DFT (r2SCAN) predicts that SnFeW$_{2}$ in No. 10 has a ΔH$_{f}$ of 0.1 eV per atom.

DFT (r2SCAN) gives ScHgIn in P63/mmc a ρ of 9.07 g cm⁻³, an energy of cohesion of 2.67 eV per atom and a N(E$_{F}$) of 0.491 per eV per atom.

DFT (r2SCAN) gives the (101) CoMnB surface in No. 69 a WF of 4.2 eV.

r2SCAN+rVV10 predicts that Nb$_{7}$MnS$_{4}$ in No. 99 has a maximum on-site magnetic moment of 3.39 μ_B, a μ_0M_s of 0.14 T, a modulus of the electron spin polarization P(E$_{F}$) of 25 % and an energy of the lowest non-ferromagnetic order relative to the ferromagnetic state of 5 meV per magnetic atom.

DFT (r2SCAN) predicts that Mo$_{4}$Si in No. 198 has a ρ of 9.04 g cm⁻³, an energy above the lowest-energy combination of other phases of 250 meV per atom, an energy of cohesion of 5.45 eV per atom and a N(E$_{F}$) of 0.66 per eV per atom.

G₀W₀@HSE06 with spin-orbit coupling gives BiCdLi in No. 216 an E$_{inv}$ (G0W0, negative for inverted bands) of -1.65 eV, a G0W0 class margin of 1.65 eV and a lasting inversion energy E$_{inv}$ at the G_0W_0 level of 0.00 eV.

r2SCAN+U gives MnMgO$_{2}$ in No. 122 a mean atomic volume of 13 Å³/atom.

r2SCAN+U gives Fe$_{2}$CoF$_{8}$ in No. 12 a maximum on-site magnetic moment of 4.06 μ_B, a μ_0M_s of 0.00 T and an energy of the lowest non-ferromagnetic order relative to the ferromagnetic state of -96 meV per magnetic atom.